First-principles data

Crystal & Case & Method & Remark & Fluorine binding energy with respect to interstitial F 5.4 Å into amorphous SiO$_{2}$ (positive = bound), Fermi level at the conduction-band minimum of amorphous InGaZnO$_{4}$ [eV] \\
\hline
an O vacancy with added F near the interface of amorphous SiO2 on amorphous InGaZnO4 (model 2) & 1.7 Å into the amorphous SiO2 from interface 1 & HSE06 hybrid DFT & one site in one model; a nearby site is lower; a lower state of another sort isn't counted; not checked against measurements & 3.77 \\